DFT results

| compound | space group | case | functional | remark | result | experiment |
|---|---|---|---|---|---|---|
| CaYNi2As2 | No. 164 | - | GGA-PBEsol | - | electrical resistivity at 300 K 18.0 μΩ·cm | - |
| ZnAl6SnN8 | No. 111 | - | GGA-PBEsol | - | elastic constant C33 246.5 GPa; elastic constant C44 147.0 GPa; Poisson's ratio (Voigt–Reuss–Hill average) 0.271; polycrystalline longitudinal sound velocity 8.660 km s⁻¹; aggregate shear-wave velocity V_S 4.852 km s⁻¹; Debye temperature Θ_D from the average sound velocity 719.3 K | - |
| Ga2AlPN2 | No. 156 | - | GGA-PBEsol | - | calculated band gap 0.00 eV | - |
| BaGa3Sn | No. 107 | - | r2SCAN meta-GGA | - | mass per unit volume 6.202 g/cm³; average nearest-neighbour interatomic distance 2.854 angstrom; lattice parameter a 4.834 angstrom; cell length c 10.66 angstrom; mean distance between the tin site and the 5 closest atoms 2.810 angstrom | - |
| AlBN2 | No. 31 | +3% biaxial strain in (100), no Poisson relaxation | HSE06 hybrid DFT | - | calculated band gap 5.30 eV | - |
| SrAuPdSi2 | I-4m2 | - | HSE06 hybrid DFT | - | elastic constant C33 169.6 GPa; elastic constant C44 56.54 GPa; Poisson's ratio (Voigt–Reuss–Hill average) 0.296; polycrystalline longitudinal sound velocity 4.574 km s⁻¹; aggregate shear-wave velocity V_S 2.464 km s⁻¹; Debye temperature Θ_D from the average sound velocity 306.4 K | - |
| ordered Ca2BO3Br0.5Cl0.5 | No. 156 | - | r2SCAN meta-GGA | - | lowest optical-branch frequency at the BZ center (negative for an imaginary mode) -114.1 1/cm; average high-frequency dielectric constant 2.982; zero-frequency electronic refractive index (directional average) 1.727; refractive index difference n_e − n_o -0.034 | - |
| hcp Pd | P63/mmc | - | PBEsol+DMFT | - | largest paramagnetic-state d-shell local moment at long times 0.141 μB; largest equal-time local magnetic moment of any d shell 0.735 μB; mass enhancement factor 1.313 | - |
| CdMnTe2 | Pmm2 | - | optB88-vdW+U | not the ground state | net magnetic moment μ 1.25 Bohr magnetons per atom | - |
| Mn3Sn | Fm-3m | - | HSE06 hybrid DFT | not the ground state | E_form 0.14 eV atom⁻¹ | - |
| gallium(III) nitride (GaN) | No. 160 | - | r2SCAN meta-GGA | - | total (electronic + ionic) dielectric constant 9.9 | GaN (P63mc): static permittivity = 9 (300 K) |
| K2GeBr4 | No. 12 | (001)-plane biaxial strain: +1% | B3PW91 | - | calculated band gap 3.52 eV | - |
| ordered PdAl0.75Ga0.25 | No. 229 | - | HSE06 hybrid DFT | - | E_form -0.97 eV atom⁻¹ | - |
| BaAgCuSi | No. 160 | - | HISS+SOC | - | electronic density of states near the Fermi level (within about 0.2 eV) 0.277 states/eV per atom; mean Fermi velocity ⟨v_F⟩ 7.392 10⁵ m/s | - |
| Ti6InGa | P-6m2 | on the lattice of Ti6InBi | MACE-MPA-0 (machine-learned potential) | without LO-TO splitting | highest Γ-point phonon frequency 188 1/cm | - |
| L12 CrPt3 | No. 221 | (110)-plane biaxial strain: +0.75% | HSE06 hybrid DFT | - | calculated band gap 0.00 eV | - |